Q: What does SCAN+rVV10 give for the zirconium titanium carbide ZrTiC (Pmmn) (remark: doubtful: it includes the strain energy of another functional's geometry)?
A: The E_form is -0.73 eV per atom.

Task: estimate the PET-MAD-S 1.6 (machine-learned potential) result for MgPt2Zn2Ga2 (R-3m).
Answer: E_form -0.59 eV per atom

Q: What does HSE06 give for Zn2Al intermetallic (I4/mmm)?
A: The E_form is 0.07 eV per atom.

Q: What does PBEsol give for CaPb4Se3S2 (Cm)?
A: The E_form is -0.85 eV per atom.

Task: estimate the PBEsol result for Ta2WNi intermetallic (P4/mmm).
Answer: E_form -0.10 eV per atom

Task: estimate the PBEsol result for the tantalum tungsten molybdenum phosphide TaW2MoP4 (Pmm2).
Answer: E_form -0.69 eV per atom

Task: estimate the r2SCAN+SOC result for V3MoCu4Al4 intermetallic (I4mm).
Answer: E_form -0.22 eV per atom

Q: What does PBEsol give for the hafnium tantalum aluminum carbide HfTaAlC (P-6m2)?
A: The E_form is -0.67 eV per atom.

Task: estimate the PET-OMAD-S (machine-learned potential) result for the calcium lithium arsenide CaLiAs (I4/mmm).
Answer: E_form -0.91 eV per atom

Task: estimate the SevenNet-0 (machine-learned potential) result for TiIn intermetallic (Pmma).
Answer: E_form -0.15 eV per atom

Q: What does LDA give for ordered Hf0.5Zr0.5B2 (P6/mmm)?
A: The E_form is -1.11 eV per atom.

Q: What does PBEsol give for La2Zr3Zn2 intermetallic (R3m)?
A: The E_form is -0.08 eV per atom.